Computed values

Task: estimate the r2SCAN+rVV10 result for the reaction NMe3 → C3H9N* (in which the surface's N-Si bond parts; NMe3 = trimethylamine) on NH2/NH-terminated amorphous Si3N4 (4.3 NH2/nm², 4.3 NH/nm²) (1.16 nm² supercell) (remark: its edge-sharing tetrahedra may be unusually reactive; one patch of a glass that a learned potential made; other bonds change too; the slab has a lower form).
Answer: length of the new N-Si bond in the product 1.97 Å

Task: estimate the r2SCAN+rVV10 result for the reaction NH3(g) → NH2* + H* (dissociative adsorption; NH2 goes to the Si adatom and H to the Si rest atom) at an adatom and the nearest rest atom (bare Si and bare Si) on clean Si(111)-2×2 with adatoms (1.54 nm² supercell).
Answer: length of the new N-Si bond in the product 1.71 Å and length of the new H-Si bond in the product 1.49 Å

Q: What does r2SCAN+rVV10 give for the reaction NH3(g) → NH2* + H* (dissociative adsorption; NH2 goes to the Si atom and H to the Ge atom) at neighbouring atoms of two dimers in one row (bare Si and bare Ge) on clean Si(001) 2×1 (2.36 nm² surface cell) (remark: a state with two lone dangling bonds may have a lower, spin-polarized form)?
A: The length of the new N-Si bond in the product is 1.73 Å and the length of the new H-Ge bond in the product is 1.53 Å.

Task: estimate the r2SCAN+rVV10 result for the reaction NH3(g) → NH2* + H* (dissociative adsorption; NH2 goes to the Si atom and H to the C atom) at two bonded surface atoms (bare Si and bare C) on otherwise H-covered (11-20) surface of 4H-SiC (1.07 nm² surface cell).
Answer: length of the new N-Si bond in the product 1.73 Å and length of the new H-C bond in the product 1.10 Å